RPBE//r2SCAN+rVV10 run on bulk solid HfF4 in C2/c, etch reaction HfF4(s) + CH3COOH(g) → HfF3(CH3COO)(g) + HF(g) (remark: only r2SCAN+rVV10 has a lab check's verdict) finished: overall reaction energy per removed atom = 0.78 eV
HISS + one-dimensional multiphonon theory with HSE06 coupling run on monoclinic HfO2 in P21/c, interstitial O, net spin 1 μB at charge -1 and 0 μB at charge -2 (remark: one charge is never the lowest (negative U); the host also self-traps holes; from an extrapolated curve; other routes probably dominate; near or past the s-wave limit, so it only shows fast capture; such values missed their lab check badly, and real capture can be far faster) finished: direct non-radiative multiphonon capture cross-section for holes at 300 K, defect initially in charge state -2 = 3.2e-16 cm²
HSE06 ΔSCF on r2SCAN geometries run on InGaZnO4 in the amorphous state, Zn atom (neighbours O at 2.02, 2.04, 2.06, 2.18 and 2.19 Å; nearest metal In at 3.01 Å; 2.25 Å from the defect) at interstitial H (charge +1; as a hydroxyl; nearest metals Zn at 2.2 Å, In at 2.6 Å, Ga at 2.7 Å, In at 2.8 Å and Ga at 2.9 Å) (remark: not checked against measurements; a learned potential made the glass; without the cell's charged background, about 0.2 eV higher per unit of positive charge) finished: Zn 2p XPS binding energy shift vs. the mean over Zn atoms in the defect-free film = 0.43 eV
rev-vdW-DF2 run on CH3CH2OH(ads) on CH2CHCHCH2-precovered Mo(110) with a CH2CHCHCH2 areal density of 1.8 × 10^14 cm⁻², slab area 1.12 × 10⁻¹⁴ cm² per cell finished: minimum adsorbate–surface O–Mo distance = 2.33 Å, length of the C–H bond in the adsorbed state = 1.10 Å, intramolecular C–C bond length of the adsorbed species = 1.51 Å, length of the C–O bond in the adsorbed state = 1.47 Å, length of the O–H bond in the adsorbed state = 1.01 Å
HISS run on amorphous gallium zinc oxide (Ga:Zn = 2:1 in atomic ratio) with interstitial oxygen, at a site where it rests at charge 0 as a peroxide ion, with O bonded to Ga at 1.89 Å, Zn at 2.10 Å, and O bonded to Ga at 1.95 Å, Zn at 2.16 Å, Zn at 2.22 Å (remark: a learned potential made the glass; not checked against measurements, and a related check on crystals missed; one site in one model; includes a lasting rearrangement of the glass) finished: transition level (0/2−) below Ec = 2.06 eV, transition level (0/2−) above Ev = 2.18 eV
r2SCAN + Landauer transport run on Ti at the Σ = 9 (221)[1-10] symmetric tilt grain boundary in fcc Cu, dopant on Cu site, 5.21 dopant atoms/nm² (remark: this method missed its lab check on pure metals' clean boundaries; the solute changed the boundary's structure; may not be converged) finished: excess specific resistance relative to the clean boundary = 0.311 fΩ m², specific resistance = 0.561 fΩ m², mean electron reflection probability = 39.0 %, specific Landauer conductance (per unit area) = 0.6958 ×10¹⁵ S/m²
scalar-relativistic Hartree-Fock run on isolated neutral V–Hg atom pair, energies in the center-of-mass system, collision at zero impact parameter, lowest state found (remark: not checked against measurements) finished: r_min at 1 eV = 2.555 Å, r_min at 3 eV = 2.155 Å, r_min at 10 eV = 1.784 Å, r_min at 30 eV = 1.462 Å, r_min at 100 eV = 1.134 Å, r_min at 300 eV = 0.880 Å
PBEsol on rescaled r2SCAN geometries (VASP) run on gallium arsenide (GaAs) in F-43m, No. 216, Te on As's site at the intrinsic stacking fault on (111), net charge +1 e (remark: not checked against measurements; uncertain by about 0.005 eV from the potential step across the fault) finished: dopant segregation energy at the site closest to the fault plane, taken from the side of the polar fault with the lower dopant energy, negative values meaning segregation is favored = -0.044 eV
r2SCAN+rVV10 run on Si(001) 2×1 surface without co-adsorbates, reaction H* + H* → H2(g) (recombinative desorption) at neighbouring atoms of two dimers in one row (Ge-H and Ge-H), slab model with a 2.36 nm² lateral cell finished: zero-point energy correction to the activation energy = -0.09 eV
ωB97M-V//ωB97X-D3(BJ) run on gas-phase dissociative electron attachment e⁻ + AsH2(NEt2) → AsH2 + NEt2⁻ (remark: not checked against measurements) finished: thermochemical reaction threshold ΔE(0 K) = 1.52 eV
PBE0-D3(BJ)//ωB97X-D3(BJ) run on gas-phase ion-pair formation e⁻ + SiF4(thf) → SiF4⁻ + THF⁺ + e⁻, thf: tetrahydrofuran (remark: not checked against measurements) finished: thermochemical reaction threshold ΔE(0 K) = 9.49 eV
LAK on r2SCAN geometries run on amorphous In-Ga-Zn oxide (In:Ga:Zn = 3:1:2), In atom (bonded to 5 O; to 6 O without the defect; 2.26 Å from the defect) at an O vacancy holding one H (charge -1; as H on metal; the missing O was bonded to 2 In and 1 Ga; nearest metals In at 2.0 Å, In at 2.3 Å, Ga at 2.4 Å, Ga at 3.0 Å and Zn at 3.5 Å) (remark: such values missed their lab check, which had only other elements; a learned potential made the glass; metals trap two of the electrons, and in HSE06 such forms are almost never as stable as charge +1) finished: quadrupole coupling constant C_Q of ¹¹⁵In = 316 MHz